Calculated properties

BaMn3As3 (space group P6_3/m), (0001) slab, 6.1 Å thick layer by r²SCAN (remark: doubtful) -> ionization potential 4.3 eV
AuAsTe (space group Pca2_1), free-standing 2D crystal, 1 layer thick by HSE06+D3 -> ionization potential 5.0 eV
α-Li2IrO3 (space group C2/m), (010) slab, 12.6 Å thick layer by GGA-PBEsol -> ionization potential 5.2 eV
Ag4SiSe4 (space group Cm), (010) slab, 17.6 Å thick layer by MS-PBEl -> ionization potential 5.4 eV
Pb4SnS5 (space group I4/m), (100) surface, 9.3 Å film by r2SCAN+rVV10 (remark: doubtful: the cells may differ in a second way, such as a distortion that only some of them made, so their differences needn't come from the stated change) -> ionization potential 4.7 eV
GeO2 (space group C2/m), (100) slab, 13.7 Å thick layer by HISS -> ionization potential 10.6 eV
ScInN2 (space group Pmma), (100) slab, 11.3 Å thick layer by HSE -> ionization potential 4.2 eV
Al2TeSe4 (space group I4/m), (101) slab, 9.7 Å thick layer by GGA-PBEsol -> ionization potential 5.7 eV
h-BN (space group P63/mmc), sheet, 2 layers by rMGGAC -> ionization potential 6.2 eV
YScTe3 (space group P2_1/m), (010) slab, 8.4 Å thick layer by GGA-PBEsol -> ionization potential 5.6 eV
MgZnS2 (space group I-42d), (110) slab, 9.8 Å thick layer by HSE -> ionization potential 6.9 eV
CdTe (space group Pbca), (100) slab, 7.8 Å thick layer by HSE -> ionization potential 5.9 eV [lab value: CdTe (F-43m): ionisation energy 5.78 eV]
HfTiSe4 (space group C2/m), free-standing 2D crystal, 2-layer by HSE12 (remark: doubtful: this k-mesh is coarse for a metal) -> ionization potential 6.0 eV
stannite Ag2CdGeSe4, (100) slab, 8.8 Å thick layer by r²SCAN -> ionization potential 5.8 eV
Zr2SSe3, free-standing 2D crystal by HSE (remark: doubtful) -> ionization potential 6.3 eV
Mg2C (space group Fm-3m), (111) surface, 9.4 Å film by r²SCAN -> ionization potential 3.0 eV
WMoS3Se, free-standing 2D crystal by r²SCAN (remark: doubtful) -> ionization potential 5.7 eV
Sn5S6Se4 (space group C2/m), free-standing 2D crystal, 1 layer thick by rVV10 -> ionization potential 6.3 eV
YbCuSb (space group P63mc), (11-20) surface, 4.5 Å film by r²SCAN (remark: 4f levels left out) -> ionization potential 4.0 eV
BeZnSn2As4 (space group I-42m), (100) surface, 14.4 Å film by r²SCAN -> ionization potential 4.5 eV
Mg2TaN3 (space group C2/c), (110) surface, 9.9 Å film by r2SCAN+SOC -> ionization potential 4.5 eV
In2Ga3P4As (space group Imm2), (100) slab, 4.0 Å thick layer by HISS -> ionization potential 5.9 eV
In5N2As2Sb (space group Cm), (010) slab, 6.0 Å thick layer by HSE -> ionization potential 5.3 eV
SnO2 (space group P-3m1), free-standing 2D crystal, 3-layer by r²SCAN -> ionization potential 8.6 eV [lab value: SnO2 (P42/mnm): ionisation energy 8.6 eV]
SrGeN2 (space group P21/c), (001) surface, 5.2 Å film by SCAN+rVV10 -> ionization potential 3.4 eV
SrZnOTe (space group P63mc), (11-20) surface, 4.2 Å film by GGA-PBEsol -> ionization potential 4.9 eV
Hf2Pt2S3Se5, neutral selenium monovacancy (V_{Se}) (site 3 of 3) in a sheet, 36-atom host supercell by TASK (remark: doubtful) -> ionization potential 5.8 eV
SrAg2Te2 (space group I4/mmm), (100) slab, 4.2 Å thick layer by LDA -> ionization potential 4.0 eV
ZnHfN2 (space group P3m1), (11-20) surface, 8.1 Å film by r2SCAN+rVV10 -> ionization potential 4.6 eV
KTlCl4 (space group I4_1/a), (001) slab, 11.3 Å thick layer by LDA -> ionization potential 7.8 eV
RbAlS2 (space group Ama2), (110) slab, 13.1 Å thick layer by GGA-PBEsol -> ionization potential 5.3 eV
K3OBr (space group P4/mbm), (100) slab, 10.9 Å thick layer by mBEEF -> ionization potential 1.8 eV